compound  symmetry  system  functional  remark  result
amorphous Ga-Zn oxide (Ga:Zn = 2:1)  -  O atom (bonded to 2 Ga and 1 Zn; 3.08 Å from the defect) at an O vacancy holding two H (charge +2; as one H on metal and a hydroxyl; the missing O was bonded to 2 Ga and 1 Zn; nearest metals Zn at 1.7 Å, Ga at 1.8 Å, Ga at 3.1 Å, Ga at 3.3 Å and Ga at 3.3 Å)  HSE06 on r2SCAN geometries  such values missed their lab check; a learned potential made the glass; includes a lasting rearrangement of the glass  ¹⁷O C_Q 4.30 MHz
inward diffusion of N at the Al/Ni-terminated NiAl(110) surface  -  the most weakly bound atom of an adsorbed layer of 5.7 N atoms/nm² (4 per cell), with the others left on the surface, from its most stable site up to 2.15 Å deep to that 2.15 to 4.3 Å deep  rev-vdW-DF2  not checked against measurements  effective barrier for the overall process, ZPE not included 0.07 eV; change in the energy barrier on including zero-point energy -0.02 eV; rate prefactor ν at 300 °C 7e+12 s⁻¹
aqueous oxidation of the Si-Si bond of SiH(OSiH3)(SiH3)-SiH3 (a cluster model of silicon's native oxide) by peracetic acid with HF  -  extra explicit H2O: 3, etchant: 1 M and preassociated, oxidation: multistep  LC-ωPBE-D3(BJ)/SMD//B3LYP-D4  this method missed its lab check  largest free energy barrier at 25 °C measured from the reactants or any preceding minimum 106.2 kJ/mol; log10 of the pseudo-first-order Eyring rate constant per bond in s⁻¹ at 25 °C and 1 mol/L preassociated etchant -5.8
bare wurtzite ZnO(10-10)  -  etch step *OH + *OH → *O + H2O(g) (H2O forming from OH and a neighbouring OH; once the site has reacted with 2 HF), 1.34 nm² cell  HSE06-D3(BJ)//r2SCAN+rVV10  not checked against measurements; the initial surface may have a lower form  ΔE$_{rxn}$ (to separated products) 2.23 eV; reaction energy to the adsorbed products, before desorption 0.50 eV
β-PbF$_{2}$(111) slab  -  reaction Pb(acac)2* → Pb vacancy + Pb(acac)2(g) at a top Pb atom (originally bonded to 7 F), lateral cell area of 1.35 nm²  RPBE//r2SCAN+rVV10  not checked against measurements; a state may be metastable; may include a rearrangement of the surface; the vacancy's form may be peculiar to r2SCAN+rVV10  desorption energy (E$_{des}$) of the etch product 1.19 eV
HfSiO4  I41/amd  P on Si's site next to interstitial H, charge 0  r²SCAN  -  Bader charge on a single Hf atom at 3.1 Å from the defect centre 2.73 e; Bader charge on a single Hf atom at 3.5 Å from the defect centre 2.73 e; q$_{Bader}$(O) averaged over 2 atoms 3.7 Å from the defect center -1.48 e; Bader charge on a single O atom at 3.8 Å from the defect centre -1.48 e; Bader charge on a single O atom at 4.0 Å from the defect centre -1.48 e; Bader charge on a single Hf atom at 4.5 Å from the defect centre 2.74 e
hexagonal rhenium  #194  vacancy-mediated Sb diffusion, occupying the Re lattice site, associated with a missing Re atom  optB86b-vdW on r2SCAN geometries  the same calculation in r2SCAN missed its lab check on differences between solutes  diffusion activation energy at the equilibrium vacancy concentration 4.73 eV; activation energy for diffusion with a frozen-in vacancy concentration 1.39 eV
IrO2  P42/mnm  dissolved Co, rich limits set by the pure elements or spontaneous vacancies, ignoring other compounds  PBEsol on r2SCAN geometries  the same calculation in r2SCAN missed its lab check; this route is in doubt  equilibrium activation energy for diffusion by the Ir vacancy mechanism, relative to its most stable site (Ir-rich limit) 7.17 eV; equilibrium activation energy for diffusion by the Ir vacancy mechanism, relative to its most stable site (O-rich limit) 4.51 eV
H_i near the Al$_{2}$O$_{3}$/In$_{0.5}$Ga$_{0.5}$As(110) interface  -  8.0 Å into the In0.5Ga0.5As from interface 2, the lower (110) face of In0.5Ga0.5As against Al2O3, bonded to 1 As at charge +1, bonded to 1 Ga at charge -1  HSE  one site in one model; its depth differs with its charge; this method missed its lab check  U_eff = E(q+1) + E(q−1) − 2E(q) at q = 0 -0.83 eV
α-cristobalite SiO2(101) with 4.9 single silanols per nm²  -  Hf atom (in C7H14HfN3; bonded to 3 N and 5 C, and to O of the surface) of the adsorbed product of the step O-Hf(C5H5)(NMe2)2* + N2H4 → O-Hf(C5H5)(NMe2)(NHNH2)* + HNMe2 (earlier: HfCp(NMe2)3 binds at O-H and loses NMe2 as HNMe2), coverage 0.61 per nm²  r2SCAN ΔSCF on r2SCAN+rVV10 geometries  its lab check passed, but had no case like this; its calibration, in a metal, may not carry over; the product may have lower forms; less sure for a transition metal in a compound  Hf 4f7/2 core ionization energy (relative to the vacuum level of the surface with no adsorbate, calibrated using one experimental peak) 21.67 eV
single Ga adatom on the Ir(100) surface  -  -  r2SCAN+rVV10  -  place-exchange energy with a surface atom 1.317 eV
alpha-alumina  -  pair made of Ga incorporated on the Al sublattice and Si incorporated on the Al sublattice (Ga$_{\mathrm{Al}}$–Si$_{\mathrm{Al}}$), charge +1, atom: Si with 6 O at 1.75 to 1.88 Å, part of the defect  PBEsol ΔSCF on r2SCAN geometries  such values missed their lab check; the frozen core may make Si's shifts 10 to 20% too large  Si 2p BE shift referenced to the silicon-on-aluminum defect with charge +1 -0.06 eV
bare bixbyite Y2O3(111)  -  surface O atom (bonded to 3 Y, and to Mo of the adsorbate; 0.4 Å above the adsorbate-free surface's top heavy atom) beside reacted MoF6 (split into F5Mo (on O and Y) and F (on Y)), coverage 0.52 per nm²  r2SCAN ΔSCF on r2SCAN+rVV10 geometries  its lab check passed, but had no case like this; other products may be lower  initial-state contribution to the O 1s core-level shift relative to the substrate peak 2.91 eV
orthorhombic titanium disilicide  #70  cobalt atoms randomly occupying titanium lattice sites, 11.9 defects per 100 lattice sites, i.e. 36% of the Ti sublattice  GGA-PBEsol  -  N(E$_{F}$) 0.40 states/(eV atom)
wurtzite AlN  P63mc  C on N's site next to Ga on Al's site, in its lowest form at each charge  r²SCAN  not checked against measurements  lowest diagonal component of the elastic dipole tensor in its principal axes, for charge state +1 and a Fermi level at the valence band edge (positive if it swells the crystal) 2.9 eV; intermediate principal value of the force dipole tensor (elastic dipole, positive for dilation of the crystal) in the +1 charge state, E$_{F}$ at the valence band top 8.6 eV; largest principal value of the elastic dipole tensor in charge state +1 with the Fermi level at the VBM (positive for lattice expansion) 12.0 eV
gas-phase protolysis Al(CH$_{3}$CH(CH$_{3}$)O)(CH$_{3}$)$_{2}$ + CH$_{3}$OH → Al(CH$_{3}$CH(CH$_{3}$)O)(CH$_{3}$O)(CH$_{3}$) + CH$_{4}$  -  -  transition-state theory with Eckart tunneling on PW6B95-D3(BJ)//ωB97X-D3(BJ)  the same calculation in ωB97M-V missed its lab check on rates; overstated, as the saddle lies below the reactants  log10 rate constant (cm3 molecule-1 s-1, 100 °C, high-P limit) -14.0; log10 rate constant (cm3 molecule-1 s-1, 200 °C, high-P limit) -14.3; log10 rate constant (cm3 molecule-1 s-1, 300 °C, high-P limit) -14.4; log10 rate constant (cm3 molecule-1 s-1, 400 °C, high-P limit) -14.5
gaseous HfCpBr2  -  name: dibromo(cyclopentadienyl)hafnium  binary-encounter-Bethe (BEB) theory on G0W0 levels//ωB97X-D3(BJ)  not checked against measurements  electron-impact TICS at 50 eV 24.6 Å²; electron-impact TICS at 70 eV 25.1 Å²; electron-impact TICS at 100 eV 23.8 Å²; electron-impact TICS at 200 eV 18.2 Å²; electron-impact TICS at 500 eV 10.4 Å²; electron-impact TICS at 1000 eV 6.23 Å²
third intermediate in the aqueous cleavage of the Si-O bond of SiF$_{3}$-OSi(OH)$_{3}$ (a cluster model of SiO$_{2}$) by F⁻  -  6 further explicit waters, etchant at 1 mol/L, associative path; at this point: adduct  ωB97M-V/SMD//B3LYP-D4  -  Wiberg bond index (WBI) for the Si-O bond to the departing group 0.55; IAO partial charge of the central Si 1.95 e; IAO charge q(O) of the leaving atom -1.04 e
CuAu-type GaInAs$_{2}$  -  pair made of Zn incorporated on the Ga sublattice and a H interstitial defect (Zn$_{\mathrm{Ga}}$–H$_{\mathrm{i}}$), In/Ga ordered on alternating (001) planes (real alloy mostly random), charge state 0, Cs symmetry  HSE06 at r2SCAN's lattice  -  defect bond length d_H-As from a single-k-point calculation in the 64-site supercell 1.520 angstrom
In-doped polar orthorhombic ZrO$_{2}$ (Pca2₁) with In on 6.25% of cation sites and charge-compensating vacancies on 1.56% of O sites  -  epitaxially strained to the (111) plane of the polar phase at 0% biaxial strain, in its own lowest-energy orientation, single Zr$_{30}$In$_{2}$O$_{63}$ SQS  GGA-PBEsol  not checked against measurements  computed energy gap (counting any defect levels) 3.42 eV
amorphous In-Ga-Zn-O (In:Ga:Zn = 1:3:2)  -  O atom (bonded to 2 Ga and 1 Zn; 2.79 Å from the defect) at an O vacancy (charge +2; the missing O was bonded to 2 Ga and 1 Zn; nearest metals Ga at 1.9 Å, Zn at 2.6 Å, Ga at 2.6 Å, Ga at 3.3 Å and Zn at 3.4 Å)  r²SCAN  such values missed their lab check; a learned potential made the glass  ¹⁷O C_Q 5.23 MHz; η$_{Q}$ 0.28
six-coordinated surface site of ScF$_{3}$(100)  -  reaction Sc* + 3 F* + 2 NH3(g) → Sc vacancy + ScF3(NH3)2(g) at a top Sc atom (originally bonded to 6 F), lateral cell area of 1.62 nm²  ωB97M-V//r2SCAN+rVV10  not checked against measurements; includes a rearrangement of the surface; the vacancy's form may be peculiar to r2SCAN+rVV10  ΔE$_{rxn}$ per atom removed (overall reaction) 2.04 eV
amorphous Ni$_{50}$Zr$_{50}$ with one added Hf atom  -  starting positions at the largest voids, after relaxation, mean over sites  PBEsol on r2SCAN geometries  not checked against measurements; a learned potential made the glass  solution energy referenced to bulk Hf 0.27 eV
vacuum-separated HfO$_{2}$ (001) slab containing 6 cation planes and constructed from the tetragonal structure (space group P42/nmc)  -  top and bottom surfaces each with 2 H$_{2}$O added per 25 Å², Miller indices of the 3.6 × 3.6 × 5.2 Å cell  r2SCAN+rVV10  not checked against measurements; the film left that phase as it relaxed, and what it became depends on the search  cation interlayer relaxation Δd_1,2 vs. bulk (counted from the surface inward, top and bottom averaged) 3.5 %; cation interlayer relaxation Δd_2,3 vs. bulk (counted from the surface inward, top and bottom averaged) 2.9 %; cation interlayer relaxation Δd_3,4 vs. bulk (counted from the surface inward, top and bottom averaged) 2.9 %